Calculated properties

Janus 2H WSSe monolayer (no substrate) with substitutional W_S
functional: rev-vdW-DF2
remark: such values missed their lab check
(2+/+) charge transition level above the VBM: -0.51 eV
(2+/+) charge transition level below the CBM: 2.26 eV
vacuum-aligned ε(+2/+1): -6.15 eV
(+/0) charge transition level above the VBM: 0.54 eV
(+/0) charge transition level below the CBM: 1.20 eV
vacuum-aligned ε(+1/0): -5.10 eV

zincblende SiC, bromine atom occupying a carbon lattice site (Br_C)
functional: DD-RSH-CAM
(3+/2+) charge transition level above the VBM: 1.48 eV
(3+/2+) charge transition level below the CBM: 0.96 eV
(2+/+) charge transition level above the VBM: 1.81 eV
(2+/+) charge transition level below the CBM: 0.64 eV

rutile TiO2 (P4_2/mnm), molybdenum interstitial (Mo_i)
functional: G₀W₀@r²SCAN + r²SCAN relaxation energies
remark: a lower state may be missing; the guest may have taken a host atom's site; less sure for a partly filled d or f shell; an unsure finite-size correction; the host's gap is unsure; not converged with the cell's size; not checked against measurements
(6+/5+) charge transition level above the VBM: 2.40 eV

cubic Y2O3 (Ia-3), ruthenium interstitial (Ru_i)
functional: HSE06
remark: a lower state may be missing; less sure for a partly filled d or f shell; the host's gap may be too narrow; this method missed its lab check
(0/2-) charge transition level above the VBM: 4.84 eV
(0/2-) charge transition level below the CBM: 0.81 eV

β-Si3N4 (P6_3/m), iridium atom occupying a silicon lattice site (Ir_Si)
functional: DD-RSH-CAM
remark: spin-orbit coupling matters here, and is left out; less sure for a partly filled d or f shell
(2-/4-) charge transition level above the VBM: 4.95 eV
(2-/4-) charge transition level below the CBM: 1.93 eV

β-Ga2O3, niobium atom occupying a gallium lattice site (Nb_Ga), Wyckoff position 4i, 6-fold coordinated by O, average bond length 2.00 Å
functional: r²SCAN with HSE06 band edges
remark: a lower state may be missing; less sure for a partly filled d or f shell; the host's gap may be too narrow
(2+/+) charge transition level above the VBM: 3.14 eV
(2+/+) charge transition level below the CBM: 1.05 eV

HfO2 (Pca2_1), oxygen–oxygen defect pair (O_i–O_i), lowest formation energy configuration for each q
functional: r2SCAN
remark: not checked against measurements
(0/2-) charge transition level above the VBM: 1.44 eV
pressure coefficient of the energy separation from the VBM up to the (0/-2) level: 5 meV/GPa
pressure coefficient of EC − ε(0/-2): 6 meV/GPa

CH on Se's site in free-standing monolayer InSe
functional: HSE06
remark: such values missed their lab check
(+/0) charge transition level above the VBM: 0.54 eV
(+/0) charge transition level below the CBM: 1.72 eV
vacuum-aligned ε(+1/0): -5.89 eV
(0/-) charge transition level above the VBM: 0.76 eV
(0/-) charge transition level below the CBM: 1.51 eV
vacuum-aligned ε(0/-1): -5.68 eV

ordered Hf0.5Zr0.5O2 (Pc), oxygen vacancy (V_O), 2Hf+1Zr-coordinated O site (mean 2.11 Å), net spin polarization 0 μB in the +2 charge state and 1 μB in the +1 charge state
functional: r2SCAN
remark: this method missed its lab check
(2+/+) charge transition level above the VBM: 2.95 eV
(2+/+) charge transition level below the CBM: 1.51 eV

Si_Te in free-standing monolayer 2H-MoTe2
functional: r²SCAN+rVV10
remark: such values missed their lab check
(0/-) charge transition level above the VBM: 1.15 eV
(0/-) charge transition level below the CBM: 0.03 eV
vacuum-aligned ε(0/-1): -3.93 eV

an adatom of Ti on free-standing monolayer SnO
functional: HSE06
remark: the defect holds the carrier little better than the perfect sheet does; the electrons may not be bound; the same atoms are lower as another defect; an unsure charge correction; such values missed their lab check
(0/2-) charge transition level above the VBM: 4.23 eV
(0/2-) charge transition level below the CBM: -0.24 eV
vacuum-aligned ε(0/-2): -1.87 eV

vanadium on W's site in free-standing monolayer 2H-WSe2
functional: dielectric-dependent range-separated hybrid r²SCAN
remark: such values missed their lab check
(+/0) charge transition level above the VBM: 0.12 eV
(+/0) charge transition level below the CBM: 2.46 eV
vacuum-aligned ε(+1/0): -5.65 eV
(0/-) charge transition level above the VBM: 0.90 eV
(0/-) charge transition level below the CBM: 1.68 eV
vacuum-aligned ε(0/-1): -4.87 eV

wurtzite AlN, oxygen atom occupying a nitrogen lattice site (O_N), lowest formation energy configuration for each q
functional: HSE06
remark: not checked against measurements
(+/-) charge transition level above the VBM: 5.15 eV
pressure coefficient of the energy separation from the VBM up to the (+1/-1) level: 19 meV/GPa
pressure coefficient of EC − ε(+1/-1): 25 meV/GPa

Hf on Mo's site beside a vacancy of Se in free-standing monolayer 2H-MoSe2
functional: r²SCAN+rVV10
remark: such values missed their lab check
(-/2-) charge transition level above the VBM: 1.41 eV
(-/2-) charge transition level below the CBM: 0.16 eV
vacuum-aligned ε(-1/-2): -4.17 eV

InGaZnO4 (P2/m), vacancy of O next to interstitial H, with its cations ordered, on the O site with 3 In + 1 Zn neighbours at a mean 2.12 Å, net spin 1 μB at charge +2 and 0 μB at charge +1, in a metastable form at charge +1
functional: r2SCAN
remark: one charge is never the lowest (negative U); the pair isn't bound at some charges; this method missed its lab check
(2+/+) charge transition level above the VBM: 1.26 eV
(2+/+) charge transition level below the CBM: 0.53 eV

corundum (Al2O3), tantalum atom occupying an aluminum lattice site (Ta_Al)
functional: DD-RSH-CAM
remark: spin-orbit coupling matters here, and is left out; less sure for a partly filled d or f shell; the host's gap may be too wide
(2+/+) charge transition level above the VBM: 5.55 eV
(2+/+) charge transition level below the CBM: 4.43 eV
(+/0) charge transition level above the VBM: 6.67 eV
(+/0) charge transition level below the CBM: 3.31 eV
(0/-) charge transition level above the VBM: 8.00 eV
(0/-) charge transition level below the CBM: 1.98 eV